Computed values

According to RPBE at r2SCAN's lattice, Mg on Si's site next to Ti on Si's site in 4H-SiC (P63mc) (4H polytype, charge -1, C1 symmetry) has a mean separation of the defect's magnesium atom from 4 neighbouring carbon atoms of 2.088 Å.